Computed values

At the GGA-PBEsol level, MnPtAs (space group F-43m) (spins alternating (111) planes) shows a density of 10.31 g/cm³ and a mean distance to the nearest neighbour of 2.564 Å.
At the GGA-PBEsol level, CaSi<sub>6</sub>N<sub>8</sub> (space group Imm2) shows a density of 3.021 g/cm³, a mean distance to the nearest neighbour of 1.763 Å, a lattice constant a of 7.918 Å, a lattice constant b of 9.249 Å, a lattice constant c of 4.814 Å and a mean distance from the Ca site to its 2 nearest neighbours of 2.367 Å.
According to GGA-PBE, Y<sub>2</sub>TaSbO<sub>8</sub> (space group Cm) has a density of 6.258 g/cm³, a mean distance to the nearest neighbour of 2.021 Å, a lattice constant a of 15.28 Å, a lattice constant b of 3.894 Å, a lattice constant c of 5.426 Å and a β of the conventional cell of 90.01 °.
According to GGA-PBE, Lu<sub>2</sub>In<sub>3</sub>Zn<sub>3</sub> (space group Pmm2) has a density of 8.763 g/cm³, a mean distance to the nearest neighbour of 2.939 Å, a lattice constant a of 4.315 Å, a lattice constant b of 6.267 Å, a lattice constant c of 6.240 Å and a mean distance from the Zn site to its 12 nearest neighbours of 3.069 Å.
According to GGA-PBEsol, CuAu<sub>2</sub>In<sub>3</sub> (space group P3m1) has a density of 10.92 g/cm³, a mean distance to the nearest neighbour of 2.721 Å, a lattice constant a of 3.417 Å, a lattice constant c of 12.06 Å and a mean distance from the Cu site to its 6 nearest neighbours of 2.628 Å.
At the GGA-PBEsol level, HfSnO<sub>4</sub> (space group R-3m) shows a density of 9.263 g/cm³, a mean distance to the nearest neighbour of 2.172 Å, a lattice constant a of 3.518 Å, a lattice constant c of 18.12 Å and a mean distance from the Sn site to its 8 nearest neighbours of 2.199 Å.
At the r2SCAN meta-GGA level, YSc2N3 (space group P-3m1) shows a density of 4.884 g/cm³ and a mean distance to the nearest neighbour of 2.307 Å.
According to DFT-LDA, ordered ScGa<sub>0.5</sub>Al<sub>0.5</sub>O<sub>3</sub> (space group Cm) has a density of 4.614 g/cm³, a mean distance to the nearest neighbour of 1.897 Å, a lattice constant a of 11.46 Å, a lattice constant b of 3.073 Å, a lattice constant c of 5.790 Å and a β of the conventional cell of 94.24 °.